Calculated properties

| crystal | symmetry | case | theory | D(E) averaged from about 0.2 eV below to about 0.2 eV above EF [states/eV per atom] | average electron speed at the Fermi level [10⁵ m/s] | spin polarization near the Fermi level [%] | highest spin moment of any atom [Bohr magnetons] |
|---|---|---|---|---|---|---|---|
| CuZnO2 (copper zinc oxide) | R-3m | external pressure of 12 GPa | PBE+D4 | 0.533 | 2.452 | -80.89 | 0.577 |